formula & symmetry & case & functional & remark & result \\
\hline
clean W(110) & - & bis(cyclopentadienyl)dimethylhafnium adsorbed on a full inhibitor layer of trimethoxy(propyl)silane (bound by Si(nPr)(OMe)3 → SiC5H13O2* + CH2O* + ½ H2; 2.0 per nm²), 1.48 nm² cell, gas at 10 Pa & transition-state theory on r²SCAN+rVV10 & not checked against measurements; with estimated vibrations & log10 of the equilibrium fractional coverage by the intact molecule, ignoring reactions (250 °C) -7.0 \\
the gas-phase reaction SiCl3(NEtMe) → SiCl2(NEtMe) + Cl & - & - & a collision-limit estimate on ωB97M-V//PBE0-D3(BJ) & not checked against measurements & log10 of an upper bound on the high-pressure rate constant in s⁻¹ (200 °C) -34.4; log10 of an upper bound on the high-pressure rate constant in s⁻¹ (300 °C) -25.4; log10 of an upper bound on the high-pressure rate constant in s⁻¹ (400 °C) -19.1 \\
H atom elimination from GeH(OH)₂ upon gas-phase electron capture to leave the Ge(OH)₂⁻ anion & - & - & CCSD(T)//ωB97X-D3(BJ) & not checked against measurements & thermochemical threshold energy at 0 K 1.01 eV \\
adsorbed Ag monomer on clean α-Al₂O₃(0001) & - & - & PBEsol & the same calculation in r2SCAN+rVV10 missed its lab check on barriers & hopping diffusion barrier in the easiest direction 0.177 eV \\
wurtzite AlN & P63mc & B on Al's site next to a vacancy of Al, charge -2, spin 1/2, about C1 symmetry, nucleus: Al with 4 N at 1.88 to 1.94 Å, 1.94 Å from the atom with the most spin & PBEsol on HSE06 geometries & the isotropic part lacks core polarization & isotropic ²⁷Al hyperfine coupling a -22.5 MHz; axial ²⁷Al hyperfine coupling b (A∥ = a + 2b) 0.68 MHz \\
4H-SiC & - & Ni_{Si} defect, on the hexagonal site of Si, net spin 3 μB at charge -1 and 2 μB at charge -2 & r2SCAN & this method missed its lab check & transition level above valence band (-1/-2) 2.13 eV; transition level below conduction band (-1/-2) 0.47 eV \\
clean (100)-oriented MgO surface & - & surface Mg atom (bonded to 5 O, and to Cl of the adsorbate; 0.1 Å above the adsorbate-free surface's top heavy atom; one of 4 alike) beside intact adsorbed SiCl4, coverage 0.71 per nm² & r²SCAN+rVV10 & a bond of the surface opens & shortest bond length Mg-O 2.01 Å; longest bond length Mg-O 2.29 Å; bond length Mg-Cl (to the adsorbate) 2.63 Å \\
cleavage of the Ge–O bond by aqueous F⁻ in the GeF₃-OGe(OH)₃ cluster model of GeO₂ & - & 3 further explicit waters, etchant at 1 mol/L, associative path & r²SCAN-D4/SMD//B3LYP-D4 & this method missed its lab check; the change with temperature is unreliable & log10 of the Eyring rate per bond in s⁻¹ (80 °C, 1 mol/L of etchant) 7.3 \\
amorphous InGaZnO₄ quenched at 3 K/ps & - & O atom (bonded to 2 In and 1 Zn; 3.06 Å from the defect) at an O vacancy (charge +2; the missing O was bonded to 1 In, 1 Ga and 1 Zn; nearest metals Ga at 2.2 Å, In at 2.3 Å, Zn at 2.3 Å, Zn at 2.7 Å and Zn at 3.2 Å) & r2SCAN & such values missed their lab check; a learned potential made the glass & quadrupole coupling C_Q of ¹⁷O 4.65 MHz; field-gradient asymmetry η 0.29 \\
CaRh₂Ge₂ & I4/mmm, no. 139 & (001) top surface, current in that plane and perpendicular to [100], single crystal with fully diffuse surfaces & r²SCAN + a Boltzmann size-effect model & not checked against measurements; its bulk resistivity comes from a calculation that missed its lab check & thin-film resistivity at 295 K (5 nm thick) 41.9 μΩ cm; thin-film resistivity at 295 K (10 nm thick) 30.2 μΩ cm; thin-film resistivity at 295 K (20 nm thick) 23.5 μΩ cm \\
m-HfO₂ & - & Y_{Hf}-C_{O} complex, charge 0, at a 3-fold site of O, C1 symmetry, local vibrational mode: the only one & PBEsol at r²SCAN's lattice & its lab check passed, but had no case like this & harmonic wavenumber 893 cm-1 \\
gas-phase reaction RhHBr2 → RhBr + HBr & - & - & transition-state theory on r²SCAN-D4//PBE0-D3(BJ) & not checked against measurements; the saddle lies below the separated products; the functionals disagree widely; a ground state's spin is unsure; spin-orbit coupling is treated only roughly; the program warned about an electronic state; the products need a change of spin & log10 of the high-pressure rate constant in s⁻¹ (200 °C) -1.4; log10 of the high-pressure rate constant in s⁻¹ (300 °C) 1.2; log10 of the high-pressure rate constant in s⁻¹ (400 °C) 3.1 \\
H₂S adsorption on fluorinated β-Ga₂O₃(010) (2.9 F_t and 8.7 F_br per nm²) & - & coverage 0.73 per nm², intact & RPBE-D3//r²SCAN+rVV10 & not checked against measurements; the surface is metastable, as it has a lower form & adsorption energy (negative if bound) -0.96 eV \\
step in which adsorbed NH₂ and adsorbed O react to give adsorbed NH and adsorbed OH on Al/Ni-terminated NiAl(110) & - & - & RPBE//rev-vdW-DF2 & not checked against measurements & reaction energy (each species adsorbed separately) 0.26 eV \\
conversion of Rh(CH₃CH(CH₂)CH₃)Cl₂ + H to RhCl₂ + CH₃CH(CH₃)CH₃ (all species adsorbed) on the Al/Rh termination of RhAl(110) & - & - & harmonic transition-state theory on optB88-vdW//rev-vdW-DF2 & the same calculation in rev-vdW-DF2 missed its lab check on barriers & log10 of the forward rate constant in s⁻¹ (200 °C, per site at unit coverages) 5.5; log10 of the forward rate constant in s⁻¹ (300 °C, per site at unit coverages) 6.9; log10 of the forward rate constant in s⁻¹ (400 °C, per site at unit coverages) 7.9; log10 of the backward rate constant in s⁻¹ (300 °C, per site at unit coverages) 1.3 \\
TiF₄* + AlI₃* -> AlFI₃* + TiF₃* on Al-terminated Al₃Ti (110) & - & - & harmonic transition-state theory on optB88-vdW//rev-vdW-DF2 & the same calculation in rev-vdW-DF2 missed its lab check on barriers; only an estimate, as no saddle converged; further bonds break past the saddle & log10 of the forward rate constant in s⁻¹ (200 °C, per site at unit coverages) -11.3; log10 of the forward rate constant in s⁻¹ (300 °C, per site at unit coverages) -7.0; log10 of the forward rate constant in s⁻¹ (400 °C, per site at unit coverages) -4.0; log10 of the backward rate constant in s⁻¹ (300 °C, per site at unit coverages) 3.0 \\
Al3Nb & I4/mmm & Nb on Al's site paired with one Al vacancy, D022 structure & r²SCAN + transition-state theory with r²SCAN vibrations & this method missed its lab check on diffusion in compounds; uses lower magnetic states in which it wasn't relaxed & log10 of the defect's own diffusion coefficient in cm²/s at 300 °C (in the basal plane) -15.4 \\
bixbyite In₂O₃ & - & substitutional vanadium on the In site, in its lowest form at each charge & HSE06 & not checked against measurements & transition level above valence band (+2/+1) 1.53 eV; pressure coefficient of the transition level's height above the valence band (+2/+1) -20 meV/GPa; pressure coefficient of the transition level's depth below the conduction band (+2/+1) 57 meV/GPa \\
non-crystalline In–Ga–Zn oxide with [In]:[Ga]:[Zn] = 2:3:1 & - & O atom (bonded to 2 Ga and 2 Zn; 2.66 Å from the defect) at an O vacancy holding one H (charge +1; as H on metal; the missing O was bonded to 1 In and 2 Ga; nearest metals Ga at 2.0 Å, In at 2.0 Å, Ga at 2.4 Å, Ga at 3.5 Å and Zn at 3.5 Å) & HSE06 on r²SCAN geometries & such values missed their lab check; a learned potential made the glass & quadrupole coupling C_Q of ¹⁷O -2.16 MHz \\
Cu3Al & Pmmn & stoichiometric crystal, with the a axis shorter than b & r²SCAN + transition-state theory with r²SCAN vibrations & this method missed its lab check on diffusion in compounds; leaves out a mechanism that could be faster; a lower path may exist & Arrhenius activation energy at 300 °C of the net-transport (not tracer) diffusivity of Cu (along b) 1.89 eV; log10 of the net-transport (not tracer) diffusivity of Cu in cm²/s at 100 °C (along b) -26.8; log10 of the net-transport (not tracer) diffusivity of Cu in cm²/s at 300 °C (along b) -17.9; log10 of the net-transport (not tracer) diffusivity of Cu in cm²/s at 400 °C (along b) -15.4; prefactor of the net-transport (not tracer) diffusivity of Cu (along b) 0.06 cm²/s; activation volume of the net-transport (not tracer) diffusivity of Cu (along b) 0.84 atomic volumes \\
the Si-terminated fluorite NiSi2(111) / 8 O atoms per nm² / Si-terminated fluorite NiSi2(111) junction & - & listed from the bottom up, close-packed rows parallel, the two leads twinned & r2SCAN & this method missed its lab check; an idealized interface; the parted faces rebuild & work of separation (at the weakest cut) 1.47 J/m² \\
gas-phase reaction TaF4(OSiMe3) → TaF4 + OSiMe3 & - & - & PBE0-D3(BJ) & - & Ta-O distance to the leaving ligand in the reactant 1.824 Å; total Wiberg-Mayer bond order to the leaving ligand 1.16; relaxed force constant of the bond that breaks 520 N/m; Bader charge on the leaving ligand in the reactant -0.49 e; electronic dissociation energy to unrelaxed fragments 589 kJ/mol \\
Ru(CO)₅* on Al-terminated RuAl(100) & - & - & detailed balance with unit sticking on rev-vdW-DF2 & this method missed its lab check on binding energies & log10 of the desorption rate constant in s⁻¹ (200 °C) -3.3; log10 of the desorption rate constant in s⁻¹ (300 °C) 0.8; log10 of the desorption rate constant in s⁻¹ (400 °C) 3.6 \\
gaseous butanal & - & C atom (bonded to 2 H and 2 C; C-C 1.50 to 1.52 Å), isolated molecule & HSE06 ΔSCF on r²SCAN+rVV10 geometries & - & core-level C 1s binding energy (from the vacuum level, calibrated to one measured line) 291.18 eV; core-level C 1s binding-energy shift (relative to C bonded to 4 H in gaseous CH4) 0.34 eV \\